According to DFT-r2SCAN, MgRh$_2$Sc in P4/mmm has a stiffness coefficient c$_{11}$ of 232 GPa, a stiffness coefficient c$_{12}$ of 96.4 GPa, a stiffness coefficient c$_{13}$ of 89.6 GPa, a stiffness coefficient c$_{33}$ of 224 GPa, a stiffness coefficient c$_{44}$ of 63.1 GPa and a stiffness coefficient c$_{66}$ of 68.9 GPa.